## PbAt2 (P6_3mc, hexagonal), two-dimensional crystal, 1 layer
HISS+SOC results
electron affinity: 4.42 eV

## NbWV2O8 (Cm, monoclinic)
r2SCAN meta-GGA results
cell length a: 12.45 Å
b-axis lattice constant: 3.866 Å
cell length c: 6.594 Å

## W5Mo3 (R32, rhombohedral), neutral N at an interstitial site, 32-atom cell, W-rich
OFR2 results
remark: doubtful: it includes the strain energy of another functional's geometry
E_form: -0.04 eV

## SrTi4O8 (R-3m)
OFR2 results
DOS near EF (about ±0.4 eV): 0.594 states/eV per atom

## HfNb2N (P4/nmm), (100) surface, 9.7 Å film
HSE06 hybrid DFT results
DOS near EF (about ±0.2 eV): 0.556 states/eV per atom

## Sr2Ag2In (P4/mbm, tetragonal)
DFT (PBEsol) results
lowest q = 0 optical phonon frequency ν_opt (minus sign if imaginary): 32.70 cm⁻¹

## AgAl5 (P3m1, trigonal), In dopant on an Al site (site 6 of 10), 1 in 40
vdW-DF2 results
DOS near EF (about ±0.4 eV): 0.372 states/eV per atom

## CsPS3 (Immm, orthorhombic), As dopant on a S site (5-fold site), 1 in 18
r2SCAN+rVV10 results
net spin magnetic moment per cell: 1 μ_B
largest on-site spin moment: 0.332 μ_B

## LaIrAl2 (R3m, rhombohedral)
HSEsol results
DOS near EF (about ±0.4 eV): 0.544 states/eV per atom

## Cu2ZrS3, As dopant on a S site (next to 2 Cu and 2 Zr) in a sheet, 1 in 18
r2SCAN meta-GGA results
remark: doubtful
electron work function: 5.72 eV

## NiIn4Ag (P4/mmm, tetragonal)
r2SCAN meta-GGA results
cell length a: 3.119 Å
cell length c: 12.72 Å
D_calc: 8.398 g/cm³
average nearest-neighbor distance: 2.892 Å
In–neighbour distance averaged over the 12 closest atoms: 3.141 Å

## LiSr3TaO6 (R-3c, rhombohedral), neutral Li-on-Ta antisite, 44-atom cell
HSE06 hybrid DFT results
calculated maximum bandgap in the neighbourhood of the Fermi energy: 3.348 eV
calculated E_LUMO − E_HOMO: 2.042 eV
net spin magnetic moment per cell: 4 μ_B
largest on-site spin moment: 0.620 μ_B

## rutile TiO2 (P42/mnm), Ce substituting for Ti, 1 in 8
AM05 results
remark: doubtful: it includes the strain energy of another functional's geometry
energy of substitution: -0.13 eV

## Zr5Pb3As (P6_3/mcm, hexagonal), Sb dopant on an As site, 1 in 4
AM05 results
DOS near EF (about ±0.4 eV): 0.530 states/eV per atom

## Hf4Ti4C5 (R3m)
r2SCAN+SOC results
DOS near EF (about ±0.4 eV): 0.435 states/eV per atom

## PtNi2Cu3 (Cm, monoclinic), (010) surface, 5.2 Å film
vdW-DF-C09 results
remark: doubtful: it includes the strain energy of another functional's geometry
surface energy σ: 2.72 J/m²

## ReSeTe, neutral Te-on-Se antisite (site 2 of 2) in a sheet, 36-atom cell
HSE06 hybrid DFT results
vertical height h between the lowest and highest atoms: 3.759 Å
average outward displacement of the defect's nearest neighbors: 0.003 Å
largest displacement of a host atom: 0.043 Å

## Sc2Ni3Zn (P6_3/mmc, hexagonal), (10-10) surface, 12.9 Å film
r2SCAN meta-GGA results
surface energy σ: 1.87 J/m²

## BaZn2InSn, film with its surfaces parallel to the (100) planes, about 9 Å thick (on the ordered crystal's own axes)
HSE06 hybrid DFT results
electron work function: 3.54 eV

## NaYO2 (C2/c), neutral Y vacancy (site 1 of 2), 32-atom cell
r2SCAN meta-GGA results
net spin magnetic moment per cell: 3 μ_B
largest on-site spin moment: 0.533 μ_B

## LaYAg2 (P4/mmm, tetragonal)
DFT (PBEsol) results
bulk elastic modulus: 66 GPa

## HgZn2Te3 (C2), Ga substituting for Hg, 1 in 4
MACE-MPA-0 (machine-learned potential) results
energy of substitution: -0.22 eV

## URh2Ge2 (P4/nmm), (100) surface, 4.1 Å film
mBEEF results
remark: not the ground state; doubtful: it includes the strain energy of another functional's geometry
surface energy σ: 1.19 J/m²

## TeO2 (Ima2), (010) surface, 13.1 Å film
HSE06 hybrid DFT results
average nearest-neighbor distance: 1.851 Å
film thickness (nucleus to nucleus): 12.65 Å
shortest interatomic distance: 1.774 Å